vacancy on the Si site near the interface of SiO<sub>2</sub> and relaxed Si<sub>0.75</sub>Ge<sub>0.25</sub> (001), 7.9 Å into the Si0.75Ge0.25 from interface 1, at a site bonded to 1 Ge + 3 Si | HISS (remark: one site in one model; the same calculation in HSE06 missed its lab check) | trap energy E<sub>T</sub> − E<sub>V</sub> for the +1/0 transition, with respect to the Si<sub>0.75</sub>Ge<sub>0.25</sub> valence band: 0.28 eV
S on Si's site near the interface of pseudomorphic Si0.75Ge0.25 on Si(001), 3.4 Å into the Si from interface 1 | TASK (remark: one site in one model; the same calculation in HSE06 missed its lab check) | trap energy E<sub>T</sub> − E<sub>V</sub> for the +2/+1 transition, with respect to the Si<sub>0.75</sub>Ge<sub>0.25</sub> valence band: 0.04 eV | trap energy E<sub>T</sub> − E<sub>V</sub> for the +1/0 transition, with respect to the Si<sub>0.75</sub>Ge<sub>0.25</sub> valence band: 0.59 eV
interstitial H defect in the near-interface region of a HfO<sub>2</sub>/SiO<sub>2</sub>/Si<sub>0.75</sub>Ge<sub>0.25</sub>(001) stack with the Si<sub>0.75</sub>Ge<sub>0.25</sub> strained to match Si, 3.7 Å into the Si0.75Ge0.25 from interface 1, the upper (001) face of Si0.75Ge0.25 against SiO2, bonded to 2 Si at charge +1, bonded to 1 Si at charge -1 | TASK (remark: one site in one model; the same calculation in HSE06 missed its lab check) | trap energy E<sub>T</sub> − E<sub>V</sub> for the +1/0 transition, with respect to the Si<sub>0.75</sub>Ge<sub>0.25</sub> valence band: 0.33 eV | trap energy E<sub>T</sub> − E<sub>V</sub> for the 0/-1 transition, with respect to the Si<sub>0.75</sub>Ge<sub>0.25</sub> valence band: 0.58 eV